First-principles data

o-hafnium oxide [Pca2$_1$, orthorhombic], vacancy–Si complex (Va$_{\mathrm{O}}$–Si$_{\mathrm{Hf}}$), lowest-energy structure taken separately for each charge by HSE (remark: not checked against measurements) → change in defect formation energy at -1.5% volumetric strain under hydrostatic deformation, charge state 0 8 meV, change in defect formation energy at +1.5% volumetric strain under hydrostatic deformation, charge state 0 -36 meV, strain-induced shift in formation energy under -2% in-plane biaxial strain on (001), charge state q = 0 -178 meV, strain-induced shift in formation energy under +2% in-plane biaxial strain on (001), charge state q = 0 -62 meV, ΔE$_f$ (q = 0) at -1% strain under uniaxial stress along [100] 28 meV, ΔE$_f$ (q = 0) at +1% strain under uniaxial stress along [100] -43 meV